First-principles data

At the TASK on r2SCAN geometries level, β-Ga2O3 (C2/m) with Ta on 2.5% of the Ga sites (9.5×10²⁰ cm⁻³) (periodic array of neutral dopants, site beside 6 O, at the undoped r2SCAN lattice, no spin-orbit coupling) (remark: not checked against measurements) shows a mean energy of the lowest majority-spin Ta d level in the conduction band (above the valence band edge) of 5.17 eV, a bottom of the lowest majority-spin Ta d level in the conduction band (above the valence band edge) of 5.16 eV, a top of the lowest majority-spin Ta d level in the conduction band (above the valence band edge) of 5.19 eV, a filling of the lowest majority-spin Ta d level in the conduction band of 0.0 % and a share on Ta of the lowest majority-spin Ta d level in the conduction band of 72 %.